Simulation summary

Task: estimate the PET-MAD-S 1.6 (machine-learned potential) result for Mg5HgSTe2Se3 [Cm] (+1.2% biaxial strain in the (100) plane).
Answer: energy relative to the unstrained cell 1.521 meV/atom and mean in-plane stress, positive in tension 0.697 GPa